DFT results

crystal, case, theory, remark, ⁷¹Ga C_Q [MHz], quadrupolar asymmetry parameter ηQ
amorphous-phase InGaZnO₄, "Ga atom (bonded to 4 O at 1.80 to 1.85 Å) (the higher in coupling of 2 such), pristine, quenched model 5", DFT (r2SCAN), such values missed their lab check; a learned potential made the glass, 14.7, 0.71